SevenNet-l3i5 (machine-learned potential) gives Co3Ni2Pd (P-3m1) a bulk modulus of 254 GPa.

PBEsol gives 2H-SiC (P63mc) (started as wurtzite) a bulk modulus of 222 GPa. In the lab, SiC (β (cubic), F-43m) shows a bulk modulus of 224 GPa.

PBEsol gives InAl5N5P (P3m1) a bulk modulus of 153 GPa.

PET-OMat-S (machine-learned potential) gives AuCuSn2 (P-6m2) a bulk modulus of 71 GPa.

PET-OMat-S (machine-learned potential) predicts that Zr2TiN3 (P2/m) has a bulk modulus of 240 GPa.

PBEsol predicts that Fe (Fm-3m) has a bulk modulus of 278 GPa. When Fe (bcc, Im-3m) is measured, the bulk modulus is 160 GPa.

SevenNet-0 (machine-learned potential) gives Cs2LiSbBr6 (P4/mmm) a bulk modulus of 17 GPa.

LDA predicts that TiSiC2 (P3m1) has a bulk modulus of 200 GPa.

SevenNet-0 (machine-learned potential) gives La2Pt2GaAs (Imm2) a bulk modulus of 94 GPa.

PBEsol+D3(BJ) predicts that Cd3ZnTe4 (P-43m) has a bulk modulus of 49 GPa.

MACE-MPA-0 (machine-learned potential) predicts that ordered HfS1.75Te0.25 (R3m) has a bulk modulus of 38 GPa.

PET-MAD-S 1.6 (machine-learned potential) predicts that SrMg2Bi2 (P-3m1) has a bulk modulus of 34 GPa.

GFN1-xTB (tight binding) gives Al3PAs2 (Imm2) a bulk modulus of 68 GPa.

Stillinger-Weber (force field) gives Cd2SeTe (P-4m2) a bulk modulus of 47 GPa.

MACE-MPA-0 (machine-learned potential) gives HfW3S4O4 (Cmmm) (remark: doubtful: it relaxed to a cell whose proportions differ from the given one's by over 8%) a bulk modulus of 98 GPa.

SevenNet-0 (machine-learned potential) predicts that anti-Ruddlesden-Popper Sr4Sb2O has a bulk modulus of 40 GPa.

PET-OMAD-S (machine-learned potential) gives LiPd7 (Fm-3m) a bulk modulus of 171 GPa.

Stillinger-Weber (force field) predicts that CdHgZn2S4 (P3m1) has a bulk modulus of 83 GPa.

rVV10 gives cubic perovskite PbSnO3 (Pm-3m) (at 5 GPa) a bulk modulus of 174 GPa.

r2SCAN+rVV10 gives BaBi2Pb (P4/mmm) a bulk modulus of 42 GPa.

MACE-MPA-0 (machine-learned potential) gives In3PAsBi (Pm) a bulk modulus of 45 GPa.

PBEsol gives HfZrGe2O8 (I-4m2) a bulk modulus of 211 GPa.

r2SCAN+SOC gives cubic antiperovskite Sr3NBi a bulk modulus of 47 GPa.

SevenNet-0 (machine-learned potential) predicts that HfCoNiSi2 (I-4m2) has a bulk modulus of 174 GPa.

r2SCAN gives ordered AlP0.5As0.5 (Pmn21) a bulk modulus of 83 GPa.

GFN1-xTB (tight binding) gives Ga5ScN6 (R3) a bulk modulus of 102 GPa.

MACE-MPA-0 (machine-learned potential) gives Zr3Mn3Sn2 (P-6m2) a bulk modulus of 65 GPa.

PET-OMat-S (machine-learned potential) gives TiBiAl2O6 (R3) a bulk modulus of 162 GPa.

MACE-MPA-0 (machine-learned potential) predicts that Eu2ZrTiO6 (P4/mmm) has a bulk modulus of 166 GPa.

PBE+D3 predicts that SnSiC2 (R3m) has a bulk modulus of 133 GPa.

SevenNet-l3i5+D3(BJ) (machine-learned potential) gives Zr2FeSe2S2 (Cm) a bulk modulus of 66 GPa.

SevenNet-l3i5 (machine-learned potential) gives AlGaSnO5 (P2/m) a bulk modulus of 150 GPa.